Simulation summary

AgNi8Y3 (Cm, monoclinic) | r2SCAN meta-GGA | density of states within about 0.4 eV of the Fermi level 0.800 states/eV per atom
LaRhSn (P31m) | HSE06 hybrid DFT | density of states within about 0.4 eV of the Fermi level 0.505 states/eV per atom
Ag6La2Ca (P6/mmm, hexagonal) | DFT (PBEsol) | lowest optical phonon at the zone centre (negative if imaginary) 63.58 cm⁻¹
MoTi3C2N2 (C2, monoclinic) | DFT-LDA | density of states within about 0.4 eV of the Fermi level 0.379 states/eV per atom
Na2Ba2SeSF2 (Imma, orthorhombic) | DFT (PBEsol) | energy of mixing from BaNaSeF and BaNaSF in the P4/nmm structure 3.399 meV/atom | hole mass (harmonic mean over directions) 0.994 m_e
Ni8Co2MnFe (P-31m, trigonal) | r2SCAN meta-GGA | bulk modulus 201 GPa
Al4PdSi(110) surface (I41/amd, tetragonal), 8.4-Å-thick slab | r2SCAN meta-GGA | density of states within about 0.2 eV of the Fermi level 0.332 states/eV per atom
Pt10Lu2AsP (I4/mmm, tetragonal) | DFT (PBEsol) | energy of formation -0.80 eV per atom
AlGaIn2Te4 (I-42m, tetragonal) | DFT (PBEsol) | energy of formation -0.31 eV per atom
Rh6LaSi3Sb (P-6m2, hexagonal), neutral silicon-site vacancy, relative to the pure elements, supercell of 33 atoms | HSE06 hybrid DFT (remark: doubtful: it includes the strain energy of another functional's geometry) | defect formation energy 3.56 eV
InCu5(100) surface (Cmmm, orthorhombic), 3.8-Å-thick slab | r²SCAN+SOC | surface energy 1.34 J/m²
Cu2Ag4ZnO8 (I4/mmm) | MACE-MPA-0 (machine-learned potential) | shear modulus (Hill average) 15.21 GPa | Young's modulus (Hill average) 43.37 GPa | highest zone-centre vibration of the computed cell 529.7 cm⁻¹ | Poisson's ratio (Hill average) 0.426
Cu4BaAs2 (R-3m, rhombohedral), silicon replacing arsenic, sublattice concentration 1/8 | BEEF-vdW (remark: doubtful: it includes the strain energy of another functional's geometry) | substitution energy 0.53 eV
Al2In4P3As3 (R3, rhombohedral), mercury replacing aluminum (site 2 of 2), sublattice concentration 1/4 | BEEF-vdW | computed widest gap near the Fermi level 0.504 eV | computed gap between filled and empty levels 0.000 eV
Cr2Mo3W3N8 (P3m1, trigonal) | MACE-MPA-0 (machine-learned potential) | energy of formation -0.36 eV per atom
ScAg8 (I4/mmm), (110) surface, 12.2 Å film | BLYP | work function 3.63 eV